1. GaAlNP (Pm, monoclinic), superlattice period 2 + 2: DFT-PBE mean nearest-neighbour distance of Al 1.963 Å, mean nearest-neighbour distance of Ga 2.056 Å